SiCO glass without hydrogen (carbon content 9 at.%, represented by Si42C10O64), one NO molecule, at one cell's bottleneck, centred 2.82 Å from the nearest atom of the undisturbed glass, closest contact N to O 2.87 Å by r²SCAN+rVV10 (remark: not checked against measurements; the glass is a bond-switching model; the search can miss sites where the gas takes an electron or reacts; what the saddle joins is unconfirmed; the top is approximate, as no saddle converged) → permeation barrier (highest point on the lowest-barrier path through the glass, relative to the free gas) -0.21 eV, migration barrier from the lowest-energy site to the highest saddle point on the most favorable path through the glass 0.14 eV, ΔZPE (permeation barrier) 0.02 eV
Ga2O3 in non-crystalline form, one He atom, at one cell's bottleneck, in a ring of 4 Ga and 4 O atoms, centred 1.83 Å from the nearest atom of the undisturbed glass, closest contact He to O 2.00 Å by rev-vdW-DF2 on r²SCAN+rVV10 geometries (remark: not checked against measurements; a learned potential made the glass) → permeation barrier (highest point on the lowest-barrier path through the glass, relative to the free gas) 1.46 eV, migration barrier from the lowest-energy site to the highest saddle point on the most favorable path through the glass 1.21 eV
OSG network (SiCOH) of composition Si22C22O33H66 with as many CH3 groups as silicon atoms, one Ar atom by rev-vdW-DF2 on r²SCAN+rVV10 geometries (remark: not checked against measurements; the glass is a bond-switching model; in some cells the top is approximate, as no saddle converged, or the gas only turns or shifts at the saddle, or one of the path's saddles is unconfirmed, so the barrier may be too low) → median permeation activation energy EP (5 cells, maximum along the most favorable pathway through the glass, measured from the free gas) 0.34 eV, median diffusion activation energy ED (5 cells, maximum along the most favourable pathway through the glass, measured from the most stable site) 0.52 eV
low-density a-SiO2, one HF molecule, at one cell's bottleneck, centred 2.9 Å from the nearest atom of the undisturbed glass, closest contact H to O 2.25 Å by r²SCAN on r²SCAN+rVV10 geometries (remark: not checked against measurements; the glass is a bond-switching model; a lower path may be missing) → permeation barrier (highest point on the lowest-barrier path through the glass, relative to the free gas) -0.14 eV, migration barrier from the lowest-energy site to the highest saddle point on the most favorable path through the glass 0.23 eV
P-doped silica glass (PSG, atomic P/Si = 1/8, Si32P4O74 supercell), one Kr atom, at one cell's bottleneck, in a ring of 9 Si, 1 P and 10 O atoms, centred 2.29 Å from the nearest atom of the undisturbed glass, closest contact Kr to O 2.78 Å by PBE0-D3(BJ) on r²SCAN+rVV10 geometries (remark: not checked against measurements; the glass is a bond-switching model) → permeation barrier (highest point on the lowest-barrier path through the glass, relative to the free gas) 1.52 eV, migration barrier from the lowest-energy site to the highest saddle point on the most favorable path through the glass 1.47 eV
AlN in non-crystalline form, one Ar atom, at one cell's bottleneck, in a ring of 6 Al and 6 N atoms, centred 1.91 Å from the nearest atom of the undisturbed glass, closest contact Ar to Al 2.25 Å by PBE0-D3(BJ) on r²SCAN+rVV10 geometries (remark: not checked against measurements; a learned potential made the glass; bonds of the glass change; a lower path may be missing) → permeation barrier (highest point on the lowest-barrier path through the glass, relative to the free gas) 6.85 eV
Si4O5N2 in non-crystalline form, one NO molecule, at one cell's bottleneck, in a ring of 7 Si, 4 N and 3 O atoms, centred 1.99 Å from the nearest atom of the undisturbed glass, closest contact N to N 2.38 Å by r²SCAN on r²SCAN+rVV10 geometries (remark: not checked against measurements; a learned potential made the glass; the search can miss sites where the gas takes an electron or reacts) → permeation barrier (highest point on the lowest-barrier path through the glass, relative to the free gas) 1.22 eV, migration barrier from the lowest-energy site to the highest saddle point on the most favorable path through the glass 1.35 eV
CH2-bridged OSG (SiCOH) with CH2 at 25% of the bridging sites (modeled as Si32C16O48H32), one CO2 molecule by PBE0-D3(BJ) on r²SCAN+rVV10 geometries (remark: not checked against measurements; the glass is a bond-switching model; in some cells a lower path may be missing) → median permeation activation energy EP (5 cells, maximum along the most favorable pathway through the glass, measured from the free gas) 0.45 eV, median diffusion activation energy ED (5 cells, maximum along the most favourable pathway through the glass, measured from the most stable site) 0.85 eV
amorphous SiOCN (hydrogen content 11 at.%, cell composition Si40O40N18C10H14), one Ar atom, at one cell's bottleneck, in a ring of 9 Si, 6 N and 3 O atoms, centred 1.59 Å from the nearest atom of the undisturbed glass, closest contact Ar to H 2.31 Å by r²SCAN on r²SCAN+rVV10 geometries (remark: not checked against measurements; the glass is a bond-switching model) → permeation barrier (highest point on the lowest-barrier path through the glass, relative to the free gas) 1.26 eV, migration barrier from the lowest-energy site to the highest saddle point on the most favorable path through the glass 1.35 eV
hydrogenated amorphous silicon carbonitride (SiCN:H) with 39% H (modelled as Si36N22C28H54), one HF molecule, at one cell's bottleneck, centred 1.91 Å from the nearest atom of the undisturbed glass, closest contact H to H 1.88 Å by r²SCAN on r²SCAN+rVV10 geometries (remark: not checked against measurements; the glass is a bond-switching model; for the intact gas, which may also react with the glass) → permeation barrier (highest point on the lowest-barrier path through the glass, relative to the free gas) -0.04 eV, migration barrier from the lowest-energy site to the highest saddle point on the most favorable path through the glass 0.62 eV
Ta2O5 in non-crystalline form, one H2O molecule by PBE0-D3(BJ) on r²SCAN+rVV10 geometries (remark: not checked against measurements; a learned potential made the glass; for the intact gas, which may also react with the glass; in some cells a lower path may be missing, or the top is approximate, as no saddle converged, or the gas reacts beyond the saddle, or one of the path's saddles is unconfirmed, so the barrier may be too low) → median permeation activation energy EP (5 cells, maximum along the most favorable pathway through the glass, measured from the free gas) 0.98 eV, median diffusion activation energy ED (5 cells, maximum along the most favourable pathway through the glass, measured from the most stable site) 1.87 eV
amorphous organosilicate dielectric (SiCOH) averaging 0.33 methyl groups per silicon atom (simulated as Si30C10O55H30), one He atom, at one cell's bottleneck, centred 2.08 Å from the nearest atom of the undisturbed glass, closest contact He to H 2.19 Å by PBE0-D3(BJ) on r²SCAN+rVV10 geometries (remark: not checked against measurements; the glass is a bond-switching model) → permeation barrier (highest point on the lowest-barrier path through the glass, relative to the free gas) 0.01 eV, migration barrier from the lowest-energy site to the highest saddle point on the most favorable path through the glass 0.06 eV
a-C:H with 36 at.% H (modeled as C96H54), one H2O molecule, at one cell's bottleneck, in a ring of 28 C atoms, centred 1.41 Å from the nearest atom of the undisturbed glass, closest contact H to C 1.91 Å by r²SCAN on r²SCAN+rVV10 geometries (remark: not checked against measurements; the glass is a bond-switching model; for the intact gas, which may also react with the glass) → permeation barrier (highest point on the lowest-barrier path through the glass, relative to the free gas) 1.18 eV, migration barrier from the lowest-energy site to the highest saddle point on the most favorable path through the glass 1.39 eV
a-SiN:H ([H] = 20 at.%, cell composition Si44N62H26), one N2 molecule, at one cell's bottleneck, in a ring of 6 Si and 6 N atoms, centred 1.52 Å from the nearest atom of the undisturbed glass, closest contact N to H 2.03 Å by r²SCAN on r²SCAN+rVV10 geometries (remark: not checked against measurements; the glass is a bond-switching model; for the intact gas, which may also react with the glass) → permeation barrier (highest point on the lowest-barrier path through the glass, relative to the free gas) 3.57 eV, migration barrier from the lowest-energy site to the highest saddle point on the most favorable path through the glass 2.98 eV
ZrO2 in non-crystalline form, one Ar atom, at one cell's bottleneck, in a ring of 5 Zr and 5 O atoms, centred 1.74 Å from the nearest atom of the undisturbed glass, closest contact Ar to O 2.36 Å by r²SCAN on r²SCAN+rVV10 geometries (remark: not checked against measurements; a learned potential made the glass; bonds of the glass change; a lower path may be missing) → permeation barrier (highest point on the lowest-barrier path through the glass, relative to the free gas) 6.19 eV, migration barrier from the lowest-energy site to the highest saddle point on the most favorable path through the glass 4.60 eV
Si27C18O45H54 model of organosilicate glass (SiCOH) with a methyl-to-silicon ratio of 2:3, one HF molecule by r²SCAN+rVV10 (remark: not checked against measurements; the glass is a bond-switching model; in some cells what the saddle joins is unconfirmed, or a lower path may be missing, or the top is approximate, as no saddle converged, or the gas only turns or shifts at the saddle, or one of the path's saddles is unconfirmed, so the barrier may be too low) → median permeation activation energy EP (5 cells, maximum along the most favorable pathway through the glass, measured from the free gas) -0.21 eV, ZPVE-corrected permeation energy barrier (top of the easiest percolation path through the glass, free gas taken as zero, median over 5 cells) -0.19 eV, median diffusion activation energy ED (5 cells, maximum along the most favourable pathway through the glass, measured from the most stable site) 0.36 eV, median ZPE-corrected diffusion barrier over 5 cells, from the most stable site to the highest point of the easiest path through the amorphous network 0.32 eV